Within WC, CaBa2F6(11-20) in P-3m1, no. 164 (4.2 Å film) (remark: doubtful: it includes the strain energy of another functional's geometry) is found to have a specific surface energy of 0.42 J/m².

tetragonal BaO2(110) in I4/mmm, no. 139 (13.3 Å film) was studied in r²SCAN, where its specific surface energy equals 0.49 J/m².

Within r²SCAN, the (100) surface of Ni3Sn2 in Pnma (10.6 Å film) (remark: doubtful: it includes the strain energy of another functional's geometry) is found to have a specific surface energy of 1.47 J/m².

Within PBE, the (010) surface of SnGe4STe4 in Cm (8.4 Å film) is found to have a specific surface energy of 0.19 J/m².

Within PBEsol, hexagonal close-packed Pd(10-10) (11.8 Å film) is found to have a specific surface energy of 1.74 J/m². When Pd (fcc, Fm-3m) is measured, the mean surface energy is 2.1 J/m².

Within LDA, α-cristobalite SiO2(100) (10.1 Å film) (remark: doubtful: it includes the strain energy of another functional's geometry) is found to have a specific surface energy of 2.20 J/m². Experiment gives SiO2 (phase not stated) a mean surface energy of 0.287 J/m² (surface free energy in vacuo).

Within PBE, ordered Ga0.5In0.5Sb(11-20) in P3m1, no. 156 (4.4 Å film) (remark: doubtful: it includes the strain energy of another functional's geometry) is found to have a specific surface energy of 0.27 J/m².

Within PBEsol, the (010) surface of AgAu2 in Immm (10.2 Å film) is found to have a specific surface energy of 1.18 J/m².

Within PET-OMAD-S (machine-learned potential), the (010) surface of Nb2AsP in Pc (9.6 Å film) is found to have a specific surface energy of 1.99 J/m².

ordered Mg0.5Zn0.5Te(11-20) in R3m, no. 160 (8.8 Å film) was studied in PBEsol+D3 (remark: doubtful: it includes the strain energy of another functional's geometry), where its specific surface energy equals 0.50 J/m².

Within PET-OMat-S (machine-learned potential), Al8Co3(100) in C2/m, no. 12 (8.0 Å film) is found to have a specific surface energy of 0.91 J/m².

Within PET-OMat-S (machine-learned potential), NbHfCN(110) in P4/mmm, no. 123 (11.2 Å film) is found to have a specific surface energy of 1.20 J/m².